Simulation summary

Q: What does r2SCAN meta-GGA give for CsNaF2 (Pnma)?
A: The r2SCAN high-frequency relative permittivity is 2.23.

Q: What does r2SCAN meta-GGA give for tetragonal lanthanum orthovanadate?
A: The r2SCAN high-frequency relative permittivity is 3.91.

Q: What does r2SCAN meta-GGA give for Nb2O5 (diniobium pentoxide) (C2)?
A: The r2SCAN high-frequency relative permittivity is 4.76.

Task: estimate the r2SCAN meta-GGA result for orthorhombic perovskite strontium hafnium oxide (Pnma).
Answer: r2SCAN high-frequency relative permittivity 4.08

Q: What does r2SCAN meta-GGA give for Ag3InF6 (P42/mcm)?
A: The r2SCAN high-frequency relative permittivity is 3.17.

Q: What does r2SCAN meta-GGA give for CaLu2ZrSeS5 (P1)?
A: The r2SCAN high-frequency relative permittivity is 6.55.

Q: What does r2SCAN meta-GGA give for Al3TaW3N8 (P63/mmc)?
A: The r2SCAN high-frequency relative permittivity is 11.25.

Task: estimate the r2SCAN meta-GGA result for CdAl2SnN4 (Pc).
Answer: r2SCAN high-frequency relative permittivity 5.47

Task: estimate the r2SCAN meta-GGA result for ZrNbO4 (C2/m).
Answer: r2SCAN high-frequency relative permittivity 6.12

Q: What does r2SCAN meta-GGA give for LiSrAs (Pnma)?
A: The r2SCAN high-frequency relative permittivity is 7.64.

Task: estimate the r2SCAN meta-GGA result for ZnBe3Se4 (Pmn21).
Answer: r2SCAN high-frequency relative permittivity 5.78

Q: What does r2SCAN meta-GGA give for AgCu2Ga3O6 (P-3m1)?
A: The r2SCAN high-frequency relative permittivity is 5.49.

Q: What does r2SCAN meta-GGA give for Sc2Te2Se (Imm2)?
A: The r2SCAN high-frequency relative permittivity is 11.09.

Task: estimate the r2SCAN meta-GGA result for Hg3Te2Br2 (I213).
Answer: r2SCAN high-frequency relative permittivity 6.80

Task: estimate the r2SCAN meta-GGA result for Cu6Mg3Zn4Al4Se16 (P1).
Answer: r2SCAN high-frequency relative permittivity 6.59

Task: estimate the r2SCAN meta-GGA result for LiCuTe (F-43m).
Answer: r2SCAN high-frequency relative permittivity 9.47

Task: estimate the r2SCAN meta-GGA result for Zn3BeTe4 (I-42m).
Answer: r2SCAN high-frequency relative permittivity 7.60

Q: What does r2SCAN meta-GGA give for Sr2AlNbO6 (strontium aluminum niobate) (Fm-3m)?
A: The r2SCAN high-frequency relative permittivity is 4.21.

Q: What does r2SCAN meta-GGA give for La2O2Te (lanthanum oxytelluride) (I4/mmm)?
A: The r2SCAN high-frequency relative permittivity is 6.18.

Task: estimate the r2SCAN meta-GGA result for AlP (Pbca).
Answer: r2SCAN high-frequency relative permittivity 7.12
In experiments on AlP (F-43m), the electronic permittivity is 7.56.

Q: What does r2SCAN meta-GGA give for BiSc3(BO3)4 (R3)?
A: The r2SCAN high-frequency relative permittivity is 3.81.

Q: What does r2SCAN meta-GGA give for LaInS3 (Pnma)?
A: The r2SCAN high-frequency relative permittivity is 7.38.

Task: estimate the r2SCAN meta-GGA result for Li12HgCd5S12 (Cmm2).
Answer: r2SCAN high-frequency relative permittivity 4.68

Q: What does r2SCAN meta-GGA give for Ti7Sn3O20 (Cmmm)?
A: The r2SCAN high-frequency relative permittivity is 5.93.

Task: estimate the r2SCAN meta-GGA result for changchengite (BiIrS).
Answer: r2SCAN high-frequency relative permittivity 19.35

Q: What does r2SCAN meta-GGA give for Cd16TeS15 (Im-3m)?
A: The r2SCAN high-frequency relative permittivity is 8.18.

Q: What does r2SCAN meta-GGA give for chalcopyrite cadmium silicon diarsenide?
A: The r2SCAN high-frequency relative permittivity is 11.38.
As measured, CdSiAs2 (I-42d) has an electronic permittivity of 11.6 (in the basal plane).

Task: estimate the r2SCAN meta-GGA result for K2PbO2 (P-1).
Answer: r2SCAN high-frequency relative permittivity 3.53

Task: estimate the r2SCAN meta-GGA result for Ge2Ta2O9 (C2/c).
Answer: r2SCAN high-frequency relative permittivity 4.79

Task: estimate the r2SCAN meta-GGA result for Si41C39 (Cm).
Answer: r2SCAN high-frequency relative permittivity 6.84

Task: estimate the r2SCAN meta-GGA result for Li3Cu3MgTe4 (R3m).
Answer: r2SCAN high-frequency relative permittivity 10.01

Task: estimate the r2SCAN meta-GGA result for NbO(AsO4) (P21/c).
Answer: r2SCAN high-frequency relative permittivity 4.00